Computed values

Compound; Symmetry; Case; Theory; Bulk elastic modulus [GPa]; expt.
NO₂ (nitrogen dioxide); P1̄; under 4.5 GPa; PET-OMat-S+D3(BJ) (machine-learned potential); 36; NO2 (ionic nitrosonium nitrate): bulk modulus 45 GPa (zero-pressure value from equation of state)
Ag₄ScGaB₂S₈; C2; -; MACE-MPA-0 (machine-learned potential); 66; -
Rb₄CdAs₂; R3̄m; -; GGA-PBEsol; 14; -
Mg₃Lu₄Al; P4/mmm; in the Mg₃Sc₄Al lattice; SevenNet-0 (machine-learned potential); 75; -
TaS (tantalum monosulfide); I4₁md; -; r²SCAN; 210; -
Na₂LiBi₃ZrS₈; C2/m; -; PET-OMat-S (machine-learned potential); 37; -
SnTe (tin telluride); P6₃/mmc; -; PET-MAD-S 1.6 (machine-learned potential); 38; SnTe (cubic, Fm-3m): bulk modulus 43.3 GPa (single crystal, 250 K, from single-crystal elastic constants)
ordered Ga₀.₅Al₀.₅As₀.₅Sb₀.₅; P3m1; in the GaAlPSb lattice; r²SCAN; 77; -
RbBrF₆ (rubidium hexafluorobromate); R3̄m; in the CsBrF₆ lattice; r²SCAN; 8; -
Mg₂ZrSnO₆; R3; -; rigid-ion Morse (force field); 184; -
Y₃CoZn₂; P4/mmm; -; MACE-MPA-0 (machine-learned potential); 68; -
BaSrPCl; R3m; -; GGA-PBEsol; 32; -